Calculated properties

Calculations on the reaction H2(g) + F* → H* + HF(g) (exchange with a surface group; the two bonds swap partners) at a surface Si atom on Si(111) surface covered with adsorbed fluorine (1.15 nm² surface cell) with RPBE//r²SCAN+rVV10 (remark: not checked against measurements) yield a surface reaction barrier from the adsorbed reactant, E_act of 2.27 eV, a ΔE_TS with reactants at infinite separation as reference of 2.28 eV and an E_a,rev (from adsorbed products) of 1.49 eV.
With rev-vdW-DF2//r²SCAN+rVV10, we obtain for the etch step (*O)3Si(OH) + H2O(g) + H2O(g) → (*O)2Si(OH)2 + *OH + H2O(g) (H2O breaking the Si-O back bond, with a second H2O as the proton's relay) on a-SiO₂ with 4.1 OH/nm² (initial first coordination shell of one Si: four O neighbors at 1.59, 1.61, 1.64, 1.65 Å, in-plane cell area 1.45 nm²) (remark: r2SCAN+rVV10 missed its lab check on barriers; a higher saddle may lie on the way; one patch of a glass that a learned potential made; one site of one small amorphous model; the surface is metastable, as it has a lower form) a forward activation barrier starting from the adsorbed reactant of 1.34 eV, a saddle-point energy relative to the separated reactants of 0.01 eV and a reverse activation barrier relative to the adsorbed products of 1.62 eV.